* scission of the B–O bond in the borosilicate glass model cluster B(OH)F-OSi(OH)₃ by aqueous H₂PO₄⁻, associative attack at 1 molar etchant, with 3 more water molecules included explicitly: ωB97M-V/SMD//B3LYP-D4 (remark: this method missed its lab check; the change with temperature is unreliable) Gibbs energy barrier at 80 °C (largest rise from the reactants or any minimum reached first) 40.6 kJ/mol, log10 of the Eyring rate per bond in s⁻¹ (80 °C, 1 mol/L of etchant) 6.9, Gibbs energy barrier at 160 °C (largest rise from the reactants or any minimum reached first) 44.7 kJ/mol, log10 of the Eyring rate per bond in s⁻¹ (160 °C, 1 mol/L of etchant) 7.6
* the aqueous cleavage of the Si-C bond of SiF3-C6H5 (a cluster model of a low-k film, as made or after a plasma) by HF2⁻, 3 further explicit waters, etchant at 1 mol/L, associative path: ωB97M-V/SMD//B3LYP-D4 (remark: this method missed its lab check; the change with temperature is unreliable) Gibbs energy barrier at 80 °C (largest rise from the reactants or any minimum reached first) 86.4 kJ/mol, log10 of the Eyring rate per bond in s⁻¹ (80 °C, 1 mol/L of etchant) 0.1
* Si–N bond-breaking reaction of the SiCN model cluster Si(CH₃)₂(NH₂)-NHSiH₃ with HF and H₃PO₄ in water, 3 more waters included explicitly, 1 mol dm⁻³ etchant with its components already associated, proceeds associatively: ωB97M-V/SMD//B3LYP-D4 (remark: this method missed its lab check; the change with temperature is unreliable; ωB97M-V's Si-N barriers are far below those from measured etch rates) Gibbs energy barrier at 80 °C (largest rise from the reactants or any minimum reached first) 29.6 kJ/mol, log10 of the Eyring rate per bond in s⁻¹ (80 °C, 1 mol/L of preassociated etchant) 8.5, Gibbs energy barrier at 160 °C (largest rise from the reactants or any minimum reached first) 31.3 kJ/mol, log10 of the Eyring rate per bond in s⁻¹ (160 °C, 1 mol/L of preassociated etchant) 9.2
* aqueous Ge(OH)₃-OGe(OH)₃ + OH⁻ reaction (Ge–O cleavage, GeO₂ cluster model), 1 further explicit water, etchant at 1 mol/L, associative path: ωB97M-V/SMD//B3LYP-D4 (remark: this method missed its lab check; the change with temperature is unreliable; with so few waters the barrier may be far off) Gibbs energy barrier at 80 °C (largest rise from the reactants or any minimum reached first) 36.9 kJ/mol, log10 of the Eyring rate per bond in s⁻¹ (80 °C, 1 mol/L of etchant) 7.4
* reaction of HF(aq) with the low-k SiOCH model cluster Si(OH)₃-CH₃ that cleaves the Si–C bond, no added explicit water, 1 mol L⁻¹ etchant, associative reaction path: ωB97M-V/SMD//B3LYP-D4 (remark: this method missed its lab check; the change with temperature is unreliable) Gibbs energy barrier at 80 °C (largest rise from the reactants or any minimum reached first) 165.1 kJ/mol, log10 of the Eyring rate per bond in s⁻¹ (80 °C, 1 mol/L of etchant) -11.6
* oxidative reaction of CH3C(O)OOH with the Si–Si linkage of the silicon model cluster Si(OH)₃–Si(SiH₃)₃ in aqueous medium, stepwise oxidation mechanism, 3 additional explicit waters, etchant concentration 1 mol/L: ωB97M-V/SMD//B3LYP-D4 (remark: this method missed its lab check; the change with temperature is unreliable) Gibbs energy barrier at 80 °C (largest rise from the reactants or any minimum reached first) 80.1 kJ/mol, log10 of the Eyring rate per bond in s⁻¹ (80 °C, 1 mol/L of etchant) 1.0
* aqueous cleavage of the Ti-N bond of Ti(OH)3-NHTi(OH)3 (a cluster model of the oxidised surface of a nitride of Ti) by oxalic acid, with 3 extra explicit water molecules and 1 M etchant, route where the new group first attaches to the metal: ωB97M-V/SMD//B3LYP-D4 (remark: this method missed its lab check; the change with temperature is unreliable; the metal has fewer neighbors than in many solids, so may react far more easily than its film; the metal may hold too few waters; ωB97M-V's barriers on metals are below measured ones; forms with a further bridge, which can be much lower, were left out) Gibbs energy barrier at 80 °C (largest rise from the reactants or any minimum reached first) 33.6 kJ/mol, log10 of the Eyring rate per bond in s⁻¹ (80 °C, 1 mol/L of etchant) 7.9
* aqueous cleavage of the Ge-N bond of Ge(OH)3-NHGeH3 (a cluster model of germanium oxynitride) by H2O2 (keeping its O-O bond), associative attack at 1 molar etchant, with 3 more water molecules included explicitly: ωB97M-V/SMD//B3LYP-D4 (remark: this method missed its lab check; the change with temperature is unreliable) Gibbs energy barrier at 80 °C (largest rise from the reactants or any minimum reached first) 62.9 kJ/mol, log10 of the Eyring rate per bond in s⁻¹ (80 °C, 1 mol/L of etchant) 3.6
* the aqueous cleavage of the Ga-As bond of Ga(OH)2(H2O)-AsH2 (a cluster model of GaAs) by water, 3 further explicit waters, in pure water, hydrolysis: ωB97M-V/SMD//B3LYP-D4 (remark: this method missed its lab check; the change with temperature is unreliable; the metal has fewer neighbors than in many solids, so may react far more easily than its film; the metal may hold too few waters; ωB97M-V's barriers on metals are below measured ones) Gibbs energy barrier at 80 °C (largest rise from the reactants or any minimum reached first) 87.5 kJ/mol, log10 of the Eyring rate per bond in s⁻¹ (80 °C, in pure water) -0.1, log10 of the Eyring rate per bond in s⁻¹ (160 °C, in pure water) 0.6
* cleavage of the Si(OH)F-Si backbond by NH₂O⁻ in water on an edge of the H-capped Si10 cage model of Si(100), associative attack at 1 molar etchant, with 3 more water molecules included explicitly: ωB97M-V/SMD//B3LYP-D4 (remark: this method missed its lab check; the change with temperature is unreliable) Gibbs energy barrier at 80 °C (largest rise from the reactants or any minimum reached first) 23.8 kJ/mol, log10 of the Eyring rate per bond in s⁻¹ (80 °C, 1 mol/L of etchant) 9.4
* aqueous cleavage of the Si-O bond of Si(CH=CH2)(CH3)2-OSiH3 (a cluster model of a silylated oxide or low-k film) by H3PO4, 3 more waters included explicitly, 1 mol dm⁻³ etchant, proceeds directly with no adduct: ωB97M-V/SMD//B3LYP-D4 (remark: this method missed its lab check; the change with temperature is unreliable) Gibbs energy barrier at 80 °C (largest rise from the reactants or any minimum reached first) 107.5 kJ/mol, log10 of the Eyring rate per bond in s⁻¹ (80 °C, 1 mol/L of etchant) -3.0, Gibbs energy barrier at 160 °C (largest rise from the reactants or any minimum reached first) 123.3 kJ/mol, log10 of the Eyring rate per bond in s⁻¹ (160 °C, 1 mol/L of etchant) -1.9
* the aqueous oxidation of the Si-Si bond of SiH-Si at a corner of a ten-atom cage cut from silicon and capped with H, as on a (111) face (a cluster model of silicon) by H2O2 with NH3, 3 further explicit waters, etchant at 1 mol/L, its parts already together, multistep oxidation: ωB97M-V/SMD//B3LYP-D4 (remark: this method missed its lab check; the change with temperature is unreliable) Gibbs energy barrier at 80 °C (largest rise from the reactants or any minimum reached first) 85.4 kJ/mol, log10 of the Eyring rate per bond in s⁻¹ (80 °C, 1 mol/L of preassociated etchant) 0.2